Simulation summary

TaNb2W [P4/mmm] / r2SCAN / R(450 nm): 53 % / R(550 nm): 54 % / R(633 nm): 54 % / R(650 nm): 54 %
Ti₄VH₁₀ [I4/m] / r2SCAN / R(450 nm): 47 % / R(550 nm): 52 % / R(633 nm): 56 % / R(650 nm): 57 %
YNi₅Si₂ [Immm] / r2SCAN / R(450 nm): 52 % / R(550 nm): 57 % / R(633 nm): 62 % / R(650 nm): 63 %
Nb5Ni4As4 [I4/m] / r2SCAN / R(450 nm): 50 % / R(550 nm): 52 % / R(633 nm): 52 % / R(650 nm): 53 %
Na3Pd3Cd2 [P-62m] / r2SCAN / R(450 nm): 58 % / R(550 nm): 56 % / R(633 nm): 60 % / R(650 nm): 61 %
ScTa₂Ru [Immm] / r2SCAN / R(450 nm): 57 % / R(550 nm): 58 % / R(633 nm): 55 % / R(650 nm): 55 %
La7In3 [Immm] / r2SCAN / R(450 nm): 59 % / R(550 nm): 63 % / R(633 nm): 62 % / R(650 nm): 62 %
Hf2IrAu3 [P4mm] / r2SCAN / R(450 nm): 49 % / R(550 nm): 47 % / R(633 nm): 44 % / R(650 nm): 44 %
Nb₁₄MoRu [Cmmm] / r2SCAN / R(450 nm): 58 % / R(550 nm): 61 % / R(633 nm): 62 % / R(650 nm): 62 %
Nb₅Rh₄Pd [P4/mmm] / r2SCAN / R(450 nm): 59 % / R(550 nm): 64 % / R(633 nm): 62 % / R(650 nm): 62 %
MnFe₄IrSi₂ [P-4m2] / r2SCAN / R(450 nm): 55 % / R(550 nm): 55 % / R(633 nm): 53 % / R(650 nm): 54 %
Mg₂In₂Bi [P-1] / r2SCAN+rVV10 / R(450 nm): 79 % / R(550 nm): 76 % / R(633 nm): 77 % / R(650 nm): 77 %
TmPdAs [Pnma] / r2SCAN / R(450 nm): 45 % / R(550 nm): 48 % / R(633 nm): 47 % / R(650 nm): 47 %
Sr₂Pd₄AuBi₃ [P-4m2] / r2SCAN+rVV10 / R(450 nm): 41 % / R(550 nm): 52 % / R(633 nm): 53 % / R(650 nm): 53 %
Zr2Rh3Zn2 [C2/m] / r2SCAN / R(450 nm): 44 % / R(550 nm): 47 % / R(633 nm): 52 % / R(650 nm): 53 %
Sr₂GaBiP [P2₁/m] / r2SCAN+rVV10 / R(450 nm): 34 % / R(550 nm): 32 % / R(633 nm): 34 % / R(650 nm): 36 %
Ti₃WRh₂ [P4/mmm] / r2SCAN / R(450 nm): 48 % / R(550 nm): 54 % / R(633 nm): 60 % / R(650 nm): 61 %
TiPd₆Au₂ [Fmmm] / r2SCAN / R(450 nm): 64 % / R(550 nm): 63 % / R(633 nm): 63 % / R(650 nm): 63 %
Ag₆InGa₅ [C2/m] / r2SCAN / R(450 nm): 80 % / R(550 nm): 81 % / R(633 nm): 81 % / R(650 nm): 81 %
CaPd₄ZnSn₂ [R-3m] / r2SCAN / R(450 nm): 39 % / R(550 nm): 47 % / R(633 nm): 65 % / R(650 nm): 67 %
CaIr₄Ge₂ [P4₂/mnm] / r2SCAN / R(450 nm): 55 % / R(550 nm): 52 % / R(633 nm): 52 % / R(650 nm): 53 %
Ba₂Pd₂Al [Fdd2] / r2SCAN / R(450 nm): 42 % / R(550 nm): 46 % / R(633 nm): 54 % / R(650 nm): 55 %
Nb₄AuInC₂ [P-6m2] / r2SCAN / R(450 nm): 52 % / R(550 nm): 47 % / R(633 nm): 56 % / R(650 nm): 56 %
VRhIr [Cmcm] / r2SCAN / R(450 nm): 69 % / R(550 nm): 71 % / R(633 nm): 69 % / R(650 nm): 68 %